MnWV4 (space group F-43m); MACE-MPA-0 (machine-learned potential); average volume per atom: 14.1 A^3/atom
GaAlNAs (space group Pmn2<sub>1</sub>); GGA-PBEsol; shear sound speed (polycrystalline): 3.448 km s⁻¹; elastic-constant Debye temperature T<sub>D</sub>: 458.3 K
H<sub>4</sub>NF (space group P6<sub>3</sub>mc), at 3 GPa; HSE; volume strain ε<sub>V</sub>: -7.646 %
Cd<sub>2</sub>Hg<sub>3</sub>S<sub>3</sub>Se<sub>2</sub> (space group Imm2), +2.4% (001) biaxial strain, out-of-plane dimension fixed; HSE; calculated E<sub>g</sub> (direct): 0.648 eV; total energy per atom referenced to zero strain: 10.88 meV per atom; average of the two in-plane principal stresses (tension taken as positive): 2.542 GPa
Mg<sub>4</sub>Si<sub>3</sub>GeN<sub>8</sub> (space group P1); HSEsol; calculated electronic band gap: 5.10 eV
ZrRuAl2 (space group F-43m); DFT-LDA; directionally averaged hole effective mass (harmonic mean): 0.448 m₀; G<sub>H</sub>: 43.64 GPa; Young's modulus E in the Hill approximation: 120.4 GPa; c<sub>11</sub>: 182.4 GPa; c<sub>12</sub>: 159.6 GPa
GaAsSiO (space group P4/nmm); HSE; formation enthalpy: -0.43 eV atom⁻¹
CdMn<sub>2</sub>ZrO<sub>6</sub> (space group R3); OFR2; m<sub>e</sub>*: 3.10 m₀
Na<sub>2</sub>Ca<sub>2</sub>AsP (space group P-4m2); r²SCAN; ε(0): 9.4
RbYIn<sub>2</sub>Cl<sub>6</sub> (space group R3); SevenNet-0 (machine-learned potential); bulk modulus B<sub>0</sub>: 17 GPa
Mg3NSb (space group Pm-3m); GGA-PBEsol; formation enthalpy: -0.67 eV atom⁻¹
Be<sub>2</sub>CuAlTe<sub>4</sub> (space group I-42m); PET-OMat-S (machine-learned potential); c<sub>44</sub>: 39.42 GPa; Poisson's ratio (Hill): 0.262; v<sub>L</sub> (polycrystal): 4.311 km s⁻¹; shear sound speed (polycrystalline): 2.450 km s⁻¹; elastic-constant Debye temperature T<sub>D</sub>: 276.2 K
rhombohedral selenium (space group R-3), at 4 GPa; DFT-LDA; min. optical phonon freq. at Γ (imag. as negative): 107.2 cm^-1
KLu<sub>2</sub>FeS<sub>6</sub> (space group R-3); r²SCAN; DOS within ~0.2 eV of E<sub>F</sub>: 0.262 states/eV per atom; spin polarisation in the vicinity of the Fermi level: -27.61 %; maximum atom-resolved spin moment: 2.801 μ_B
Ti2Te (space group P63/mmc); r²SCAN; formation enthalpy: -0.34 eV atom⁻¹
ZrTi<sub>2</sub>GeO<sub>8</sub> (space group Pmmm); GGA-PBEsol; maximum zone-centre vibrational frequency of the computational cell: 841.0 cm^-1
In2Al2N3As (space group Pm), -3% biaxial strain in the (001) plane; r²SCAN; unit-cell parameter a: 5.727 Å; lattice constant b: 3.267 Å; c lattice constant: 6.327 Å; crystal density: 5.626 g/cm^3; average nearest-neighbor distance: 2.024 Å; shortest center-to-vertex distance in the Al coordination polyhedron: 1.870 Å
monoclinic AgBaBiS3 (space group P2_1/m); DFT-LDA; m<sub>e</sub>*: 0.36 m₀
Na<sub>3</sub>SeO<sub>4</sub>F (space group P-43m); GGA-PBEsol; formation enthalpy: -1.68 eV atom⁻¹
Y<sub>2</sub>AgC (space group R-3m); HISS; average volume per atom: 21.3 A^3/atom
WZnAl<sub>2</sub> (space group I-4m2), at 10 GPa; r²SCAN; min. optical phonon freq. at Γ (imag. as negative): 151.7 cm^-1
Ag<sub>5</sub>Cu (space group P4/mmm); GGA-PBEsol; bulk modulus B<sub>0</sub>: 125 GPa
KBa2BiO5 (space group Immm), -3% biaxial strain in the (010) plane; HSE06+BSE; lowest direct exciton binding energy: 0.896 eV
RhCuAl<sub>2</sub> (space group P4/mmm); MACE-MPA-0 (machine-learned potential); min. optical phonon freq. at Γ (imag. as negative): 83.30 cm^-1
SrCaSe<sub>4</sub> (space group P2/c); GGA-PBEsol; calculated electronic band gap: 0.88 eV
B19 TiPd (space group Pmma), +2.4% (100) biaxial strain, out-of-plane dimension fixed; HSE12 (remark: without LO-TO splitting); maximum zone-center phonon frequency (no LO-TO splitting): 214 cm^-1
N<sub>2</sub>SeS<sub>2</sub>O<sub>2</sub> (space group C2/c); DFT-LDA (remark: without LO-TO splitting); maximum zone-center phonon frequency (no LO-TO splitting): 1179 cm^-1
Ba<sub>2</sub>CaB<sub>2</sub>O<sub>6</sub> (space group C2/m); r2SCAN+D4; ε(0): 11.5
eta-AuSn<sub>4</sub> (space group Ccce), +0.8% equibiaxial strain in (010); GGA-PBEsol; min. optical phonon freq. at Γ (imag. as negative): 29.69 cm^-1
AlSiCN (space group P3m1), -1.6% uniaxial strain along [11-20]; HSE; calculated electronic band gap: 4.33 eV
SrRu<sub>2</sub>GaAs (space group I4mm); DFT-LDA; DOS within ~0.4 eV of E<sub>F</sub>: 0.510 states/eV per atom
w-indium(III) nitride, uniaxial strain ∥ [11-20]: -0.8%; HSE; calculated electronic band gap: 0.71 eV [lab value: unstrained InN (P63mc): band gap = 0.7 eV (approximate)]